DFT results

At the r2SCAN+rVV10 level, the reaction O-H* + SiMe2(OMe)2 → O-SiMe2(OMe)* + MeOH (first ligand exchange) on hydroxylated α-cristobalite SiO2(101) (single silanols, 4.9 OH/nm²) (lateral cell size 1.63 nm²) shows a highest occupied level of the slab (before the step, relative to vacuum) of -8.31 eV, a lowest unoccupied level of the slab (before the step, relative to vacuum) of -1.60 eV and a change in the cell's outward dipole (at the transition state, from the surface before the step) of 0.88 e Å.